Calculated properties

B2 C2 Mg1 [#58], (001) face, 6.9 Å thick layer by PBEsol+D3(BJ) (remark: doubtful: it includes the strain energy of another functional's geometry) -> surface energy γ 3.13 J/m2
Ag2 In3 La3 Rh1 [#189], (10-10) face, 13.0 Å thick layer by HSE (remark: doubtful: it includes the strain energy of another functional's geometry) -> surface energy γ 0.79 J/m2
CsLi2Sb [Pmmn], (100) surface, 9.5 Å film by r2SCAN+SOC (remark: doubtful: it includes the strain energy of another functional's geometry) -> surface energy γ 0.44 J/m2
Ag4 In1 [#166], (10-11) face, 5.1 Å thick layer by HSEsol (remark: doubtful: it includes the strain energy of another functional's geometry) -> surface energy γ 0.81 J/m2
Ni1 Sb1 Sn1 [#31], (100) face, 10.3 Å thick layer by r2SCAN+rVV10 -> surface energy γ 1.18 J/m2
Sr2CaAu [Pnma], (100) surface, 11.9 Å film by MS-PBEl (remark: doubtful: it includes the strain energy of another functional's geometry) -> surface energy γ 0.53 J/m2
Ir4 Mg1 [#87], (110) face, 12.9 Å thick layer by PET-MAD-S 1.6 (machine-learned potential) -> surface energy γ 2.98 J/m2
Cr1 W1 [#74], (001) face, 4.3 Å thick layer by r2SCAN+rVV10 -> surface energy γ 3.59 J/m2
Cu2 Mg1 Sr1 Zn2 [#164], (11-20) face, 4.3 Å thick layer by GGA-PBEsol -> surface energy γ 1.01 J/m2
Al1 Mg5 Pt6 [#71], (001) face, 6.2 Å thick layer by r2SCAN+SOC (remark: doubtful: it includes the strain energy of another functional's geometry) -> surface energy γ 1.53 J/m2
Cu8 Pd1 [#139], (100) face, 7.6 Å thick layer by HSE (remark: doubtful: it includes the strain energy of another functional's geometry) -> surface energy γ 1.51 J/m2
B2 C1 Rh2 Y1 [#139], (100) face, 5.6 Å thick layer by DFT-LDA (remark: doubtful: it includes the strain energy of another functional's geometry) -> surface energy γ 2.37 J/m2
Ir2 Mg1 Sn2 [#164], (11-20) face, 8.9 Å thick layer by PET-OMat-S (machine-learned potential) -> surface energy γ 0.97 J/m2
Sn1 Ta8 [#139], (100) face, 14.7 Å thick layer by GGA-PBEsol -> surface energy γ 3.13 J/m2
Mg1 Pt2 Ti2 [#127], (100) face, 11.3 Å thick layer by MACE-MPA-0 (machine-learned potential) -> surface energy γ 1.79 J/m2
Mg2CdZnTe4 [R3m], (11-20) surface, 4.5 Å film by optB88-vdW (remark: doubtful: it includes the strain energy of another functional's geometry) -> surface energy γ 0.37 J/m2
Ba1 Gd1 O3 [#167], (10-10) face, 3.6 Å thick layer by MACE-MPA-0 (machine-learned potential) (remark: doubtful: the cells may differ in a second way, such as a distortion that only some of them made, so their differences needn't come from the stated change) -> surface energy γ 0.66 J/m2
Au2 Bi1 Pd2 [#127], (100) face, 10.8 Å thick layer by r2SCAN+SOC (remark: doubtful: it includes the strain energy of another functional's geometry) -> surface energy γ 0.95 J/m2
Cu3 Pt4 Sn1 [#139], (100) face, 6.0 Å thick layer by SevenNet-0 (machine-learned potential) -> surface energy γ 1.50 J/m2
La1 O4 Sr1 [#8], (010) face, 8.1 Å thick layer by r2SCAN+D3(BJ)-ATM -> surface energy γ 0.91 J/m2
AuAl [Pnma], (100) surface, 12.4 Å film by HSE (remark: doubtful: it includes the strain energy of another functional's geometry) -> surface energy γ 1.24 J/m2
Ni5 Pt1 [#164], (10-10) face, 8.9 Å thick layer by PET-OMat-S (machine-learned potential) -> surface energy γ 2.02 J/m2
Ni2 Pd1 [#164], (0001) face, 12.4 Å thick layer by r2SCAN+rVV10 (remark: doubtful: it includes the strain energy of another functional's geometry) -> surface energy γ 1.57 J/m2
SnSi3C [R3m], (11-20) surface, 7.4 Å film by GGA-PBEsol (remark: doubtful: the cell isn't fully relaxed) -> surface energy γ 0.85 J/m2
NbCr2 [P63/mmc], (10-10) surface, 8.4 Å film by GGA-PBEsol -> surface energy γ 3.24 J/m2
Bi1 F1 O3 S1 [#11], (010) face, 14.2 Å thick layer by HSE12+SOC (remark: doubtful: it includes the strain energy of another functional's geometry) -> surface energy γ 0.22 J/m2
Ca1 Ga1 Ge1 Rh2 [#129], (100) face, 6.2 Å thick layer by PET-OMAD-S (machine-learned potential) -> surface energy γ 1.29 J/m2
S1 Se2 Y2 [#71], (010) face, 11.2 Å thick layer by PET-OMat-S (machine-learned potential) -> surface energy γ 0.35 J/m2
As4 In2 Sr3 [#12], (110) face, 12.1 Å thick layer by r²SCAN -> surface energy γ 0.59 J/m2
CoAsTe [P213], (001) surface, 5.9 Å film by HSE -> surface energy γ 0.83 J/m2
Cu2 In1 Sc2 [#127], (101) face, 12.3 Å thick layer by GGA-PBEsol (remark: doubtful: the cells may differ in a second way, such as a distortion that only some of them made, so their differences needn't come from the stated change) -> surface energy γ 1.57 J/m2
Pt2GaSi [P21/m], (001) surface, 12.5 Å film by WC (remark: doubtful: it includes the strain energy of another functional's geometry) -> surface energy γ 1.57 J/m2